Formula	System	Functional	Remark	Result
solid Sb2Cl10 (SMILES [Cl][Sb-]1([Cl])([Cl])([Cl])[Cl+][Sb-]([Cl])([Cl])([Cl])([Cl])[Cl+]1)	molecular crystal, space group P21/c, 4 formula units per primitive cell	rev-vdW-DF2	this method missed its lab check on differences between like compounds; melting and decomposition are ignored; this functional's sublimation energies depend on the pseudopotentials	log10(p_vap/Pa) at -25 °C -1.0; log10(p_vap/Pa) at 25 °C 1.7; log10(p_vap/Pa) at 75 °C 3.6; sublimation temperature at 1 Torr vapor pressure 309 K
solid Ni(C7H14NS2)2 (C7H14NS2 has SMILES CCCCN(CC)C(=S)[S-])	molecular crystal, space group P21/c, 2 formula units per primitive cell	r2SCAN+rVV10//rev-vdW-DF2	the same calculation in rev-vdW-DF2 missed its lab check on differences between like compounds; melting and decomposition are ignored; a very soft mode may overstate the entropy and pressure	log10(p_vap/Pa) at 25 °C -12.6; log10(p_vap/Pa) at 200 °C -0.2; log10(p_vap/Pa) at 250 °C 1.8; log10(p_vap/Pa) at 300 °C 3.4; sublimation temperature at 1 Torr vapor pressure 533 K
solid Al2(NEt2)2H4	molecular crystal, space group P21/c, 2 formula units per primitive cell	r2SCAN+rVV10//rev-vdW-DF2	the same calculation in rev-vdW-DF2 missed its lab check on differences between like compounds; melting and decomposition are ignored; a very soft mode may overstate the entropy and pressure	log10(p_vap/Pa) at 25 °C -0.1; log10(p_vap/Pa) at 50 °C 1.1; log10(p_vap/Pa) at 100 °C 3.1; log10(p_vap/Pa) at 150 °C 4.5; sublimation temperature at 1 Torr vapor pressure 347 K
solid Si2H6O (SMILES [SiH3]O[SiH3])	molecular crystal, space group P212121, 4 formula units per primitive cell	r2SCAN-D4//rev-vdW-DF2	the same calculation in rev-vdW-DF2 missed its lab check on differences between like compounds; melting and decomposition are ignored	log10(p_vap/Pa) at -150 °C -1.7; log10(p_vap/Pa) at -100 °C 3.0; log10(p_vap/Pa) at -50 °C 5.6; log10(p_vap/Pa) at 25 °C 7.7; sublimation temperature at 1 Torr vapor pressure 161 K
solid Cu(S2CNMe2)2	molecular crystal, space group C2/c, 4 formula units per primitive cell	r2SCAN-D4//rev-vdW-DF2	the same calculation in rev-vdW-DF2 missed its lab check on differences between like compounds; melting and decomposition are ignored; this method overstates metal-organics' vapor pressures, on average over tenfold; a very soft mode may overstate the entropy and pressure	log10(p_vap/Pa) at 25 °C -6.9; log10(p_vap/Pa) at 175 °C 1.4; log10(p_vap/Pa) at 225 °C 3.0; log10(p_vap/Pa) at 275 °C 4.3; sublimation temperature at 1 Torr vapor pressure 470 K
W2Br8S2(s)	molecular crystal, space group P21/c, 2 formula units per primitive cell	PBE0-D4//rev-vdW-DF2	the same calculation in rev-vdW-DF2 missed its lab check on differences between like compounds; melting and decomposition are ignored; the crystal's vibrations may need more k-points	log10(p_vap/Pa) at 25 °C -3.9; log10(p_vap/Pa) at 75 °C -1.2; log10(p_vap/Pa) at 125 °C 0.8; log10(p_vap/Pa) at 175 °C 2.4; sublimation temperature at 1 Torr vapor pressure 440 K
ZnCl2(s)	layered structure, space group P42/nmc, 2 formula units per primitive cell	r2SCAN-D4//rev-vdW-DF2	the same calculation in rev-vdW-DF2 missed its lab check on differences between like compounds; melting and decomposition are ignored	log10(p_vap/Pa) at 25 °C -11.9; log10(p_vap/Pa) at 275 °C -0.4; log10(p_vap/Pa) at 325 °C 0.8; log10(p_vap/Pa) at 375 °C 1.7; sublimation temperature at 1 Torr vapor pressure 671 K
solid As4O6 (SMILES O1[As]2O[As]3O[As]1O[As](O2)O3)	molecular crystal, space group Fd-3m, 2 formula units per primitive cell	r2SCAN-D4//rev-vdW-DF2	the same calculation in rev-vdW-DF2 missed its lab check on differences between like compounds; melting and decomposition are ignored	log10(p_vap/Pa) at 25 °C -6.6; log10(p_vap/Pa) at 175 °C 0.5; log10(p_vap/Pa) at 225 °C 2.0; log10(p_vap/Pa) at 275 °C 3.1; sublimation temperature at 1 Torr vapor pressure 505 K